## Mo₂W₅ [R3̄m]
HSE06 results
mean atomic volume: 15.7 Å³/atom

## B₄P₂AsSb [Pmm2], at 10 GPa
GGA-PBEsol results
mean atomic volume: 12.7 Å³/atom